Compound	Method	Remark	Result
TiAl3(001) (I4/mmm) deposited on K2Se(111) (Fm-3m), coincidence cell 3	r²SCAN+rVV10 with HSE06 band edges	this method failed a lab check: a barrier's change between two metals on one substrate	Schottky barrier Φn -0.388 eV; Schottky barrier Φp 3.35 eV
I4/mcm TlInSe2(110) on I4/mmm Bi2O2Se(112)	r²SCAN+rVV10 with HSE06 band edges	-	valence band offset of TlInSe2 with respect to Bi2O2Se 0.877 eV; conduction band offset of TlInSe2 with respect to Bi2O2Se 0.877 eV